Calculated properties

BEEF-vdW on rev-vdW-DF2 geometries run on bare Cu(111), ordered monolayer of C6H6O (R-OH → RO* + ½ H2, R = phenyl), 3.64 molecules per nm², 1 per cell (remark: not checked against measurements) finished: monolayer formation energy per molecule from the uncoated substrate and the vapor (negative values favorable) = -0.11 eV, WF of the uncoated surface = 4.98 eV